Computed values

| compound | space group | system | functional | remark | distance between As and its nearest neighbor N in the -5 charge state [angstrom] | off-center distance of the As dopant, charge state -5 [angstrom] |
|---|---|---|---|---|---|---|
| alpha-Si3N4 | P31c | As on Si's site, on the 6c site with 4 N neighbours at a mean 1.74 Å | DD-RSH-CAM | this charge state isn't settled | 1.88 | 2.77 |